First-principles data

ScY₃CSb₂ in Immm by r2SCAN -> resistivity times mean free path along worst axis 28.6 ×10⁻¹⁶ Ω m², spin polarisation of current 32 %
Al₆CoSr in P4/mmm by r2SCAN -> resistivity times mean free path along worst axis 22.8 ×10⁻¹⁶ Ω m²